compound; space group; system; theory; result
GeO₈Si₂Zn₂; C2/m; neutral V_O (next to 3 Si and 1 Zn), supercell of 39 atoms; DFT-r2SCAN; "computed largest eigenvalue gap in the neighborhood of the Fermi level 2.705 eV; computed ε(lowest unoccupied) − ε(highest occupied) 2.705 eV"
TlSn2Br5; Fmmm; In substituting for Sn, 1 in 8; DFT-HSE06; "computed largest eigenvalue gap in the neighborhood of the Fermi level 1.350 eV; computed ε(lowest unoccupied) − ε(highest occupied) 0.981 eV; net spin magnetic moment per cell 1 Bohr magnetons; largest local magnetic moment (spin contribution) 0.399 Bohr magnetons"
Br₃CsIn; R3̄; Cd_In (site 1 of 2), sublattice concentration 1/6; mTASK; "computed largest eigenvalue gap in the neighborhood of the Fermi level 0.601 eV; computed ε(lowest unoccupied) − ε(highest occupied) 0.000 eV"
ordered ZnSnP₁.₅Sb₀.₅; C2; -; DFT-HSE06; "computed largest eigenvalue gap in the neighborhood of the Fermi level 1.091 eV; computed ε(lowest unoccupied) − ε(highest occupied) 1.091 eV"